Calculated properties

Q: What does r²SCAN give for MoRuNi (space group P21/m)?
A: The lattice parameter a is 4.604 Å, the unit-cell parameter b is 4.243 Å, the c-axis lattice parameter is 4.634 Å, the density is 10.74 g/cm^3, the average nearest-neighbor distance is 2.565 Å and the β angle of the conventional unit cell is 119.1 degrees.

Q: What does HSE06 give for a neutral silver-on-scandium antisite defect in Sc2AgAl2 (space group P4/mbm) (pure-element reservoirs, 30-atom supercell) (remark: doubtful: it includes the strain energy of another functional's geometry)?
A: The defect formation energy is 1.4 eV.